Calculated properties

Compound, Space group, Case, Theory, Remark, Result
wurtzite AlN, P63mc, "B on Al's site next to Be on Al's site, in its lowest form at each charge", HSE06, not checked against measurements, "CTL (0/-1) referenced to the valence band edge, cell volume changed hydrostatically by -1.5% 1.418 eV; CTL (0/-1) referenced to the valence band edge, cell volume changed hydrostatically by +1.5% 1.522 eV; defect level E(0/-1) − Ev, (001) biaxial strain of -2% 1.514 eV; defect level E(0/-1) − Ev, (001) biaxial strain of +2% 1.418 eV; ε(0/-1) − E_VBM for the lowest-energy orientation under [100] uniaxial stress at -1% strain 1.507 eV; ε(0/-1) − E_VBM for the lowest-energy orientation under [100] uniaxial stress at +1% strain 1.489 eV"
Ta2AlC, P63/mmc, "Sc migration by the vacancy mechanism, starting from Sc on Al's site and a vacancy of Al, whose lowest pair has Sc moved to Ta's site", RPBE on r2SCAN geometries, not checked against measurements; activation energies built on it missed their lab check, "activation energy for migration within the (001) plane 1.05 eV; highest saddle-point energy for solute jumps, relative to the most stable solute–vacancy pair 1.05 eV"
"F-covered GaN(0001) having three F atoms for each four uppermost Ga, at an adsorbed HF coverage of 7.6 nm⁻²", -, "removal of one surface atom as NH3(g), 1.05 nm² supercell", r2SCAN+rVV10, "not checked against measurements; a rebuilt layer, which a real surface needn't reach; an upper bound; the polar slab has an unscreened field", "E_rem, lowest value among the sites found, any ligands sourced from the surface 2.16 eV"
rock salt Al0.67Sc0.33N with Zn on 2.08% of the cation sites and Si on 2.08% of the cation sites, -, "stress-free, one quasi-random Al30Sc16SiZnN48 cell", HSE06 on r2SCAN+rVV10 geometries, not checked against measurements, "valence band top measured from that of the wurtzite phase, using anion alignment 0.85 eV; conduction band minimum relative to that of the wurtzite phase, anion-aligned -0.96 eV"
gaseous TiBr2, -, name: titanium dibromide, G0W0@ωB97X-D3(BJ)//ωB97X-D3(BJ), not checked against measurements, "ionisation energy of occupied level 1, counted from the highest, degenerate levels grouped 8.6 eV; ionisation energy of occupied level 2, counted from the highest, degenerate levels grouped 9.8 eV; ionisation energy of occupied level 3, counted from the highest, degenerate levels grouped 10.9 eV; ionisation energy of occupied level 4, counted from the highest, degenerate levels grouped 11.2 eV; ionisation energy of occupied level 5, counted from the highest, degenerate levels grouped 11.3 eV; ionisation energy of occupied level 6, counted from the highest, degenerate levels grouped 12.5 eV"
SiO2-covered GaN(1-100), -, N atom (bonded to 1 Si at 1.76 Å and 3 Ga at 1.93 to 2.00 Å; 2.0 Å from the defect's centre; 0.9 Å into the GaN from the interface) at a Ga dangling bond (backed by three N) (charge 0; spin moment 1 μB; 0.7 Å into the GaN from the interface) in a stack, PBEsol ΔSCF on HSE06 geometries, atoms' shifts narrowly missed their lab check; one small model of the interface, ΔEB^initial(N 1s) vs. the same atom without the defect 0.14 eV; final-state contribution to the N 1s core-level shift relative to the same atom without the defect -0.17 eV
ZrCl4 on fluorinated MgO(111) exposing 13.1 bridging F per 100 Å², -, 1.09 intact molecules per nm², r2SCAN+rVV10, -, closest nonbonded contact between adsorbate Zr and surface F 3.56 angstrom; largest change in Zr-Cl bond length on adsorption 0.002 angstrom
TiSi (titanium monosilicide), #62, diffusion of interstitial P, r2SCAN+rVV10 on rescaled r2SCAN geometries, not checked against measurements, Em along [010] (no ZPE) 1.47 eV; migration energy Em along [010] including r2SCAN ZPE 1.46 eV
CuAu-type InGaAs2, -, "Cr incorporated on the Ga sublattice (CrGa), ordered alloy, ground-state structure in each charge state", r2SCAN, not checked against measurements, "relaxation volume for q = -1, EF at the VBM 1.7 Å³; relaxation volume of the defect with charge -1, electron chemical potential at the CBM -13.7 Å³; slope of defect formation energy vs. (001) biaxial tensile strain, charge state -1, Fermi level at VBM -48 meV/%; uniaxial-stress strain coefficient of the formation energy along [100], indexed in the tetragonal cell, tensile strain positive, q = -1, Fermi energy at the valence-band edge -24 meV/%"
low quartz (silicon(IV) oxide), -, "Ga–K complex (Ga_Si–K_i), charge +1, spin 1/2, about C1 symmetry, nucleus: O with 1 Si at 1.69 Å and 1 Ga at 1.93 Å, with the most spin", DD-PBE0 on HSE06 geometries, "HSE06, which gave the structure, may spread the hole too far", ¹⁷O hyperfine coupling (Axx + Ayy + Azz)/3 -62.7 MHz; electron–nuclear dipolar coupling constant T for ¹⁷O (A∥ = A_iso + 2T) -128 MHz; CQ(¹⁷O) -13.1 MHz; net spin within the atom's Voronoi cell 0.828 electrons
gaseous Mg(SH)2, -, name: bis(sulfanyl)magnesium, G0W0@ωB97X-D3(BJ)//ωB97X-D3(BJ), -, "ionisation energy of occupied level 1, counted from the highest, degenerate levels grouped 9.8 eV"
β-Ga2O3, C2/m, "N on O's site next to Zn on Ga's site, in its lowest form at each charge", r2SCAN, the pair may not be bound; the supercell may bias an open shell's anisotropy; not checked against measurements, "lowest eigenvalue of the elastic dipole tensor in charge state -1, with the Fermi level at the VBM (positive for lattice expansion) 4.0 eV; elastic dipole tensor, middle principal component, q = -1, EF at VBM, positive if the defect expands the lattice 6.6 eV; largest principal value of the elastic dipole tensor in charge state -1 with the Fermi level at the VBM (positive for lattice expansion) 8.7 eV"